Calculated properties

Sc3PtGa2Al3 [P-62m], neutral interstitial Al, simulation box of 27 atoms / r2SCAN meta-GGA / density of states N(E) averaged over approximately EF ± 0.4 eV: 0.361 states/eV per atom
U3Au3Sn4 [I-43d] / r2SCAN meta-GGA (remark: not the ground state) / density of states N(E) averaged over approximately EF ± 0.4 eV: 1.129 states/eV per atom / spin polarization near EF: 42.09 % / maximum atom-resolved spin moment: 2.274 μ_B
La2AgAl7 [P-4m2], neutral Al vacancy (site 5 of 5), simulation box of 30 atoms / r2SCAN meta-GGA / density of states N(E) averaged over approximately EF ± 0.4 eV: 0.327 states/eV per atom
Sc6Ir5 [Immm] / AM05 / density of states N(E) averaged over approximately EF ± 0.4 eV: 0.424 states/eV per atom
Y8Ir6CuAu [I4/mmm] / r2SCAN meta-GGA / density of states N(E) averaged over approximately EF ± 0.4 eV: 0.476 states/eV per atom / mixing energy relative to Y4Ir3Au and Y4Ir3Cu in the P4/mmm structure: -0.707 meV per atom
SrLaRu2Si2 [P4mm], neutral Ru antisite on the La site, simulation box of 24 atoms / r2SCAN+SOC / density of states N(E) averaged over approximately EF ± 0.4 eV: 0.684 states/eV per atom
Hf3Nb3Sn2 [R-3] / BEEF-vdW / density of states N(E) averaged over approximately EF ± 0.4 eV: 1.047 states/eV per atom
NbPd6Zn [P4/mmm], neutral Zn vacancy, simulation box of 32 atoms / r2SCAN+SOC / density of states N(E) averaged over approximately EF ± 0.4 eV: 0.616 states/eV per atom
Sc3Zn2Ga [P-3m1], Ti dopant on a Sc site (8-fold site), 1 out of 18 / r2SCAN meta-GGA / density of states N(E) averaged over approximately EF ± 0.4 eV: 0.637 states/eV per atom
BaLaTi2O6 [P4/mmm], neutral O vacancy (site 2 of 3), simulation box of 30 atoms / HISS / density of states N(E) averaged over approximately EF ± 0.4 eV: 0.272 states/eV per atom
Mg2Ga [P-62m], Ca dopant on a Mg site (13-fold site), 1 out of 18 / DFT (PBEsol) (remark: doubtful) / density of states N(E) averaged over approximately EF ± 0.4 eV: 0.335 states/eV per atom
Cr (chromium) [Im-3m], neutral O interstitial defect, simulation box of 32 atoms / HSEsol / density of states N(E) averaged over approximately EF ± 0.4 eV: 0.453 states/eV per atom
Zr2TiNb3N6 [P3m1], neutral N vacancy (site 5 of 6), simulation box of 48 atoms / HSE06 hybrid DFT / density of states N(E) averaged over approximately EF ± 0.4 eV: 0.275 states/eV per atom
Ca2Cu4ZnGa3 [P-4m2], neutral Cu vacancy (site 3 of 3), 30-atom cell / r2SCAN meta-GGA / density of states N(E) averaged over approximately EF ± 0.4 eV: 0.442 states/eV per atom
NaMo6Se8 [R-3] / DFT (PBEsol) / density of states N(E) averaged over approximately EF ± 0.4 eV: 0.551 states/eV per atom
Y5Ir4In [P4/mmm], neutral Ir vacancy (13-fold site), simulation box of 40 atoms / r2SCAN+SOC / density of states N(E) averaged over approximately EF ± 0.4 eV: 0.470 states/eV per atom